amorphous InGaZnO4 cooled from the melt at 3 K/ps, O atom (neighbours Ga at 1.91 Å (which has 5 O), In at 2.07 Å (5 O), In at 2.12 Å (5 O); 2.42 Å from the defect) at an O vacancy (charge +2; the missing O was bonded to 3 In and 1 Zn; nearest metals In at 2.2 Å, In at 2.3 Å, In at 2.6 Å, Zn at 2.7 Å and Ga at 3.1 Å), broadening of 1 eV, energy axis shifted so the ZnO peak matches experiment; LAK with a full core hole on r²SCAN geometries (remark: not checked against measurements; a learned potential made the glass); O K-edge absorption cross section at the 1st of 5 peaks 0.79 Mb; peak absorption cross section at the oxygen K edge (2nd peak out of 5) 0.78 Mb; σ_peak (O K-edge XAS, peak 3 of 5) 0.76 Mb; absolute height of the 4th of 5 oxygen K-edge XAS peaks 0.75 Mb; absolute height of the 5th of 5 oxygen K-edge XAS peaks 0.37 Mb
W(100) slab, initially bare, with F surface coverage of 30.0 atoms per square nanometre, removal of one surface atom as WF5(g), cell area 0.80 nm²; rev-vdW-DF2//r²SCAN+rVV10 (remark: not checked against measurements; a rebuilt layer, which a real surface needn't reach; an upper bound; r2SCAN+rVV10's magnetism here may be an artefact); energy required for removal at the least strongly held site found, any ligands being taken from the surface 1.89 eV
bare α-Al2O3(0001), band of the umbrella of CH3 bonded to Si (3 modes per cell) at the reacting site after the step SiMe3Cl → SiMe3* + Cl*, 1.4 nm² cell; GGA-PBEsol (remark: not checked against measurements; other bonds also changed, which the equation doesn't show; the product may have lower forms); infrared intensity I_⊥ (per cell, field perpendicular to the surface plane) 24 km/mol
hafnium zirconate [Pc], Hf-site Y adjacent to Zr-site Al, polar orthorhombic phase, Hf and Zr in alternate (001) planes, charge -1, spin 1/2, about C1 symmetry, nucleus: Y with 7 O at 2.14 to 2.43 Å, part of the defect, 2.43 Å from the atom with the most spin; r²SCAN on HSE06 geometries (remark: this charge is never the stable one; the isotropic part lacks core polarization); A_iso(⁸⁹Y) 0.97 MHz; Y-89 axial HFCC b (A∥ = a_iso + 2b) -0.51 MHz
α-quartz SiO2(0001) with 9.7 F per nm², etch step (*O)SiF3 + Cl(g) → *O• + SiClF3(g) (Cl• breaking the last Si-O back bond, from the Si side; once the site has reacted with 1 HF), 1.44 nm² cell; r²SCAN+rVV10; silicon-chlorine distance in the transition-state geometry, for the bond that forms 2.07 Å; silicon-oxygen distance in the transition-state geometry, for the bond that breaks 1.97 Å; lower bound for the TS imaginary mode (magnitude) 234 cm⁻¹
gaseous Rh(MeCp)(C4H6), name: (butadiene)(methylcyclopentadienyl)rhodium; G0W0@ωB97X-D3(BJ)//ωB97X-D3(BJ) (remark: not checked against measurements); binding energy of occupied level 19, counted from the highest, with levels of like energy grouped 21.3 eV; binding energy of occupied level 20, counted from the highest, with levels of like energy grouped 22.4 eV; binding energy of occupied level 21, counted from the highest, with levels of like energy grouped 23.8 eV; binding energy of occupied level 22, counted from the highest, with levels of like energy grouped 25.4 eV; binding energy of occupied level 23, counted from the highest, with levels of like energy grouped 26.9 eV
molybdenum [Im-3m], randomly distributed substitutional Nb on Mo sites, N_defects/N_sites = 6.0/100; r²SCAN on PBEsol geometries; approximate Mo share of the projected DOS at the Fermi level 95 %; approximate Nb share of the projected DOS at the Fermi level 5 %
an N dangling bond (backed by two Si) near the interface of Si3N4 on the polar faces of GaN, 1.8 Å into the amorphous Si3N4 from interface 2, the N face, (000-1), of GaN against Si3N4, total charge 0, reaction: N• + H2 → N-H + H; HSE06 (remark: one path at one site in one model; an end point may not be fully relaxed; not checked against measurements); asymptotic reaction energy (separated reactants to separated products) -0.22 eV
a bilayer of ZrSSe (Se-Zr-S from the bottom) on SnS2 in AbC BaC stacking, sites lettered from the bottom, anions in capitals, strained to a common lattice; r²SCAN+rVV10 (remark: not checked against measurements); energy referenced to the AbC AcB stacking order -9.55 meV per unit cell; vertical distance between the nearest atomic planes of adjacent layers 3.077 Å; Δφ (electrostatic potential in vacuum, above minus below) -3.0 mV; interlayer shear mode frequency in the rigid-layer approximation 18.2 cm⁻¹; interlayer breathing mode frequency in the rigid-layer approximation 33.5 cm⁻¹; areal density of electrons transferred from the bottom to the top layer 0.39 ×10¹² cm⁻²
an antiparallel bilayer of MgCl2 on PtS2 in AbC AcB stacking, sites lettered from the bottom, anions in capitals, strained to a common lattice; HSE06-D3(BJ) on r²SCAN+rVV10 geometries (remark: not checked against measurements); Δφ (electrostatic potential in vacuum, above minus below) 143.8 mV
orthorhombic Pmc2₁ MgZnO2 with H at 2.6×10²¹ cm⁻³ on 6.25% of O sites, ordered alloy, periodic array of neutral dopants, site beside 2 Mg and 2 Zn, at the undoped r2SCAN lattice, site symmetry m, no spin-orbit coupling; r²SCAN (remark: not checked against measurements; another form is close in energy, and other methods may prefer it); zone-folding-corrected Fermi velocity ratio v_F(doped)/v_F(undoped band) 0.84; fraction of spectral weight remaining in the unfolded band at the Fermi surface (FS) 78 %; H character of the band at the Fermi surface 1.4 %; host band weight on the substitution site before doping (at the Fermi surface) 3.6 %
superlattice built from repeated rutile TiO2/ZrO2 (101) bilayers, 1 then 3 cation planes per repeat, zero-stress cell, Pc (No. 7); r²SCAN+rVV10 (remark: not checked against measurements); average Ti bond length 1.946 Å; shortest bond distance involving titanium 1.866 Å; Ti effective coordination number 5.3; largest Ti displacement magnitude u_max from ideal positions 0.17 Å; average Zr bond length 2.097 Å; shortest bond distance involving zirconium 2.075 Å
nickel monoaluminide [Pm-3m], off-center C_Ni paired with off-center O_Ni, CsCl type structure, 108-site supercell, 5.20 Å apart, on lattice sites 4.96 Å apart, sharing no host neighbours, C beside 1 Ni and 4 Al, O beside 4 Al and 1 Ni; r²SCAN; shortest oxygen-aluminum distance 1.96 Å; off-center displacement of O 1.17 Å
intermediate in the gas-phase formation of NbClI4 and TiCl3I from NbI5 and TiCl4 via ligand exchange, S = 0, new bonds formed and old bonds not yet broken; PBE0-D3(BJ)//ωB97X-D3(BJ) (remark: not checked against measurements); H(298 K) − ΣH(free reactants, 298 K) -25.5 kJ mol⁻¹
bare AlN(10-10), ordered monolayer of the phosphonic acid C6H2F5O3P (R-PO(OH)2 → RPO3H* + H*, R = pentafluorophenyl, H* on a surface anion), 4.32 molecules per nm², 2 per cell; optB88-vdW on rev-vdW-DF2 geometries (remark: not checked against measurements; protons moved, so the layer isn't quite the equation's product; the molecules pull a cation off the surface, and may etch it); energy of reaction per attached molecule starting from the unfunctionalised substrate and the gas (negative if downhill) -6.24 eV
amorphous In-Zn oxide (In:Zn = 1:5), Zn atom (bonded to 4 O; 3.77 Å from the defect) at an O vacancy (charge +2; the missing O was bonded to 4 Zn; nearest metals Zn at 1.9 Å, Zn at 2.0 Å, Zn at 2.1 Å, Zn at 2.9 Å and Zn at 3.3 Å); HSE06 on r²SCAN geometries (remark: such values missed their lab check; a learned potential made the glass); QCC C_Q for Zn-67 25.4 MHz